With r2SCAN, we obtain for AlMn$_{2}$O$_{6}$ (No. 60) a bulk modulus K of 226 GPa.

Calculations on Th2O2S (P-3m1) with r2SCAN yield a bulk modulus K of 152 GPa.

Calculations on Ge$_{2}$Y (No. 63) with r2SCAN yield a bulk modulus K of 79 GPa.

Calculations on AuPdPt$_{4}$ (No. 12) with PBEsol yield a bulk modulus K of 247 GPa.

Calculations on In$_{4}$O$_{9}$Sc$_{2}$ (No. 165) with r2SCAN yield a bulk modulus K of 181 GPa.

Calculations on CuZn3S4 (I-42m) with r2SCAN yield a bulk modulus K of 80 GPa.

With r2SCAN+U, we obtain for CoKO$_{2}$ (No. 129) a bulk modulus K of 76 GPa.

With r2SCAN+U, we obtain for CdMg$_{8}$Mo$_{15}$O$_{32}$ (No. 8) a bulk modulus K of 155 GPa.

With r2SCAN, we obtain for Al$_{3}$O$_{7}$P (No. 5) a bulk modulus K of 63 GPa.

Calculations on B$_{2}$BeO$_{4}$ (No. 9) with r2SCAN yield a bulk modulus K of 245 GPa.

With r2SCAN+rVV10, we obtain for AgCsS$_{3}$Zr (No. 11) a bulk modulus K of 37 GPa.

With r2SCAN+rVV10, we obtain for Nb5S2 (I4/mmm) a bulk modulus K of 111 GPa.